Calculations on a Cl atom (bonded to Nb; Cl-Nb 2.28 Å; one of 2 alike) of intact adsorbed NbCl5 on Ir(111), with a quarter layer of O in fcc hollows (2×2) (coverage 0.98 per nm²) with r2SCAN ΔSCF on r2SCAN+rVV10 geometries (remark: not checked against measurements; partly dissociated, with a bond stretched by over 18%; at best metastable, as a reacted form is lower; a bond of the surface opens) yield a ΔE$_B$(Cl 2p3/2) + Φ(adsorbate-free surface), relative to the average over 5 Cl bonded to Nb in gaseous NbCl$_5$ of -2.19 eV, an initial-state part of the Cl 2p3/2 shift (relative to Cl bonded to Nb in gaseous NbCl5, a mean over 5 such atoms, after adding the adsorbate-free surface's work function) of -0.60 eV and a final-state (screening) part of the Cl 2p3/2 shift (relative to Cl bonded to Nb in gaseous NbCl5, a mean over 5 such atoms, after adding the adsorbate-free surface's work function) of -1.59 eV.